{"compound": "substrate-free film of 10 cation layers cut parallel to (11-20) from a wurtzite-type ZnO crystal (P63mc)", "system": "H2O coverage of 2 per 29 Å² on each side", "method": "r2SCAN on r2SCAN+rVV10 geometries", "remark": "not checked against measurements; sensitive to the arrangement of H", "magnitude of the difference between its faces' vacuum levels [eV]": 0.02}
{"compound": "P-4m2 Si3Ge doped with 1.5×10²¹ cm⁻³ B (12.5% of the Ge sites)", "system": "neutral dopants arranged periodically in an ordered alloy, fixed undoped r2SCAN cell, without spin-orbit interaction", "method": "DFT (r2SCAN)", "remark": "the same calculation in HSE06 missed its lab check", "calculated change in the band gap on doping (between the host-like band edges) [eV]": 0.008}
{"compound": "single Ta adatom on TiN(111) with 1 ML of O occupying the sites of the next N layer", "method": "r2SCAN+rVV10", "remark": "this method missed its lab check on metal adatoms; an idealized termination", "adsorption energy from the free atom (negative if bound) [eV]": -5.827}
{"compound": "H-transfer step from adsorbed SiHN(CH3)2 to the Mo(321) surface, SiHN(CH3)2* → SiN(CH3)2* + H*", "method": "harmonic transition-state theory on RPBE//rev-vdW-DF2", "log10 of the forward rate constant in s⁻¹ (200 °C)": 13.0, "log10 of the forward rate constant in s⁻¹ (300 °C)": 13.1, "log10 of the forward rate constant in s⁻¹ (400 °C)": 13.1, "log10 of the backward rate constant in s⁻¹ (300 °C, per site at unit coverages)": 7.4}
{"compound": "pseudomorphic V on Pt(100)", "method": "DFT (PBEsol)", "remark": "the same calculation in r2SCAN+rVV10 missed its lab check on wetting", "energy per atom to add monolayer 1 from the unstrained bulk metal (negative if it wets) [eV]": -0.10, "change in surface energy from the first monolayer, against the bulk metal [J/m²]": -0.21, "energy per atom to bury the first monolayer under the substrate's top layer [eV]": -1.80}
{"compound": "free-standing (10-11) film of 6 cation layers cut from hexagonal (P-3m1) La2O3", "system": "indexing cell: 3.9 × 3.9 × 6.1 Å, adsorbates: none", "method": "PBEsol on r2SCAN+rVV10 geometries", "remark": "not checked against measurements", "surface energy (mean of both faces) [J/m²]": 1.19, "energy relative to the bulk hexagonal (P-3m1) phase [meV per cation]": 339.8, "magnitude of the difference between its faces' vacuum levels [eV]": 0.01}
{"compound": "AlN with 16.7% cation-site Sc doping in the layered-hexagonal (h-BN-type) phase, layers held planar", "system": "0 GPa, Al40Sc8N48 quasirandom supercell, single configuration", "method": "r2SCAN+rVV10", "mean Bader charge of Al [e]": 2.52, "mean Bader charge of Sc [e]": 1.88, "mean Bader charge of N [e]": -2.41}
{"compound": "amorphous SiO2 surface with an OH density of 4.1 nm⁻²", "system": "reaction O-H* + Mo(PhEt)2 → O-Mo(PhEt)(PhEt·H)* (Mo(PhEt)2 = bis(ethylbenzene)molybdenum) at a full inhibitor layer of trimethoxy(propyl)silane (bound by Si(nPr)(OMe)3 + H* → SiC5H13O2* + CH4O; 2.8 per nm²), less one molecule per cell,, at a gas pressure of 10 Pa, in a 1.45 nm² simulation cell", "method": "transition-state theory on HSE06-D3(BJ)//r2SCAN+rVV10", "remark": "not checked against measurements; a spectator ligand has slipped on or left its metal; an unconfirmed saddle; one patch of a glass that a learned potential made; the slab has a lower form; with estimated vibrations", "log10 of the reverse rate constant in s⁻¹ (250 °C)": 9.4}